At the LDA level, Mg2NiPd (Fm-3m) shows a lowest zone-center optical phonon frequency (negative if imaginary) of 134.3 1/cm.
At the HSE12 level, Sc2SiSe (R-3m) shows a lowest zone-center optical phonon frequency (negative if imaginary) of 158.4 1/cm.
According to SevenNet-0 (machine-learned potential), CaMgYWO6 (Cm) has a lowest zone-center optical phonon frequency (negative if imaginary) of 87.89 1/cm.
According to r2SCAN, CuTl2PSe2 (I-4m2) (remark: metallic, and in good metals electrons carry most of the heat; the lattice part leaves out scattering by electrons, so may be too high) has a lowest zone-center optical phonon frequency (negative if imaginary) of 32.28 1/cm, a mean κ_lat (T = 300 K) of 5.405 W/m-K, a basal-plane (⊥ c) lattice thermal conductivity at T = 300 K of 6.088 W/m-K and an average lattice thermal conductivity of the isotopically pure crystal at 300 K of 5.429 W/m-K.
According to PBEsol, CsZn4BiAs2 (P4/mmm) (uniaxial strain ∥ [001]: +2%, transverse dimensions constant) has a lowest zone-center optical phonon frequency (negative if imaginary) of -35.27 1/cm.
According to PBEsol, BaMgHg2Al2 (P-3m1) has a lowest zone-center optical phonon frequency (negative if imaginary) of 39.43 1/cm.
According to PBEsol, ordered Mg0.5Cd0.25Zn0.25Se (P-4m2) ((110) plane strained biaxially by -1%) has a lowest zone-center optical phonon frequency (negative if imaginary) of 39.40 1/cm, an average high-frequency dielectric constant of 5.972 and a directionally averaged long-wavelength refractive index of 2.444.
At the MACE-MPA-0 (machine-learned potential) level, MgZrGa6 (P4/mmm) shows a lowest zone-center optical phonon frequency (negative if imaginary) of 63.40 1/cm.
According to PET-OMat-S (machine-learned potential), In3Al3NP5 (P3m1) has a lowest zone-center optical phonon frequency (negative if imaginary) of 38.10 1/cm.
At the Stillinger-Weber (force field) level, ordered ZnS0.2Te0.8 (I-4) shows a lowest zone-center optical phonon frequency (negative if imaginary) of 85.29 1/cm.
According to PBEsol, YMn2GeSi (I4mm) has a lowest zone-center optical phonon frequency (negative if imaginary) of 158.3 1/cm.
At the SevenNet-0 (machine-learned potential) level, Rh3Pt3Au2Zn4 (I4/mmm) (-0.8% [001] uniaxial strain) shows a lowest zone-center optical phonon frequency (negative if imaginary) of 59.02 1/cm.